Computed values

| crystal | space group | case | theory | phonon frequency below which 50% of the heat is carried for a grain size of 100 nm [cm⁻¹] | phonon frequency below which 90% of the heat is carried for a grain size of 100 nm [cm⁻¹] |
|---|---|---|---|---|---|
| BaAu2P4 | Fddd | at 600 K | r²SCAN | 111 | 230 |